DFT results

an O vacancy in amorphous SnO2 by HISS (remark: a learned potential made the glass; leaves out levels buried in the valence band; some of its traps are shallow in r2SCAN, and may ionise in a larger cell) => standard deviation across sites of the occupied Kohn–Sham defect state energy, in the 0 charge state 0.50 eV
V_O + H, one H captured by an O vacancy, in amorphous InGaSnZnO (In:Ga:Sn:Zn = 2:1:1:2) by r2SCAN (remark: a learned potential made the glass; not checked against measurements; leaves out levels buried in the valence band; some of its traps are shallow in r2SCAN, and may ionise in a larger cell) => standard deviation across sites of the occupied Kohn–Sham defect state energy, in the -1 charge state 0.30 eV